Calculated properties

EuAuSb (P63/mmc) was studied in r2SCAN0, where its spin moment of Eu equals 6.98 μB.

Within r²SCAN, EuZnGeS4 (Fddd) is found to have a spin moment of Eu of 6.83 μB.